Simulation summary

| formula | symmetry | case | measured | method | remark | result |
|---|---|---|---|---|---|---|
| BaBr2F8 | I-4 | Cl substituting for F (site 2 of 4), 1 in 32 | - | DFT-HSE06 | - | calculated widest gap near the Fermi level 4.772 eV; calculated gap between filled and empty levels 4.772 eV |
| lithium niobate-type magnesium titanium trioxide | - | Ir_Ti, dopant: Ir, 25% | undoped MgTiO3 (R-3): band gap = 3.7 eV (298 K) | GW (G₀W₀@r2SCAN) | doubtful | calculated widest gap near the Fermi level 1.877 eV |